Within r2SCAN meta-GGA, intermetallic Hf₇RuPd₁₆Sn₈ (space group Fm-3m) is found to have a volume of 17.5 Å³/atom.
alpha-lithium hexahydroaluminate(12-32) was studied in r2SCAN meta-GGA, where its surface formation energy equals 0.49 J/m².